First-principles data

- Ta3W4 (space group I4mm, no. 107), with the lattice vectors of W4Mo3: r²SCAN density of states within about 0.2 eV of the Fermi level 0.656 states/eV per atom
- D022 Al3Ta (space group I4/mmm, no. 139): optB88-vdW density of states within about 0.2 eV of the Fermi level 0.155 states/eV per atom, mean Fermi velocity 3.350 10⁵ m/s
- Sn2CuAuPt4 (space group Amm2, no. 38): GGA-PBE density of states within about 0.2 eV of the Fermi level 0.354 states/eV per atom
- CoFe3S2Se2 (space group Pm, no. 6), ε_[100] = -3%, uniaxial: GGA-PBEsol density of states within about 0.2 eV of the Fermi level 0.766 states/eV per atom, energy relative to the unstrained cell 8.703 meV/atom, uniaxial stress, positive in tension -7.157 GPa
- HgCuO2 (space group P3m1, no. 156): DFT-LDA density of states within about 0.2 eV of the Fermi level 0.753 states/eV per atom, mean Fermi velocity 2.020 10⁵ m/s
- D022 Al3Mo: GGA-PBE density of states within about 0.2 eV of the Fermi level 0.789 states/eV per atom, mean Fermi velocity 2.989 10⁵ m/s, elastic constant C11 160.0 GPa, elastic constant C12 176.8 GPa, elastic constant C13 78.77 GPa, elastic constant C33 258.4 GPa
- Sc2ZnSi (space group P4/mmm), at 1.5 GPa: r²SCAN density of states within about 0.2 eV of the Fermi level 0.593 states/eV per atom, mean Fermi velocity 3.223 10⁵ m/s
- Ge2Ga2Te5 (space group P-3m1), +1.2% biaxial strain in the (0001) plane: BLYP (remark: doubtful: the k-mesh, or the interpolation on it, may be too coarse) density of states within about 0.2 eV of the Fermi level 0.351 states/eV per atom
- HfZrN2 (space group P4/mmm), +3% biaxial strain in the (001) plane, other dimensions held: GGA-PBEsol density of states within about 0.2 eV of the Fermi level 0.321 states/eV per atom, mean Fermi velocity 9.971 10⁵ m/s, energy relative to the unstrained cell 42.97 meV/atom, mean in-plane stress, positive in tension 17.93 GPa
- Co2CrSi (space group Fm-3m): WC density of states within about 0.2 eV of the Fermi level 0.512 states/eV per atom, mean Fermi velocity 2.038 10⁵ m/s, spin polarisation near the Fermi level 97.30 %, largest spin moment on one atom 1.939 μB
- nisbite (NiSb2), +1.6% isotropic strain within the (010) plane: r2SCAN+rVV10 density of states within about 0.2 eV of the Fermi level 0.391 states/eV per atom
- ordered MnSe0.5Te0.5 (space group P-6m2, no. 187): LDA (VWN) (remark: doubtful) density of states within about 0.2 eV of the Fermi level 0.160 states/eV per atom
- WMoN2 (space group Pmc21), +3% biaxial strain in the (100) plane, other dimensions held: r²SCAN density of states within about 0.2 eV of the Fermi level 0.368 states/eV per atom, energy relative to the unstrained cell 47.73 meV/atom, mean in-plane stress, positive in tension 23.35 GPa
- LaMnO3 (space group Pm-3m), at 12 GPa: DFT-LDA density of states within about 0.2 eV of the Fermi level 0.294 states/eV per atom, spin polarisation near the Fermi level -21.13 %, largest spin moment on one atom 2.723 μB; vs experimental value: LaMnO3 (Pnma) at ambient pressure: ordered moment = 3.7 μB (for Mn)
- CuCa2O2Cl2 (space group I4/mmm, no. 139), under biaxial strain of +2.4% in the (001) plane, other dimensions fixed: PBE+D4 density of states within about 0.2 eV of the Fermi level 0.143 states/eV per atom
- hcp Cu: DFT-LDA density of states within about 0.2 eV of the Fermi level 0.312 states/eV per atom, mean Fermi velocity 10.22 10⁵ m/s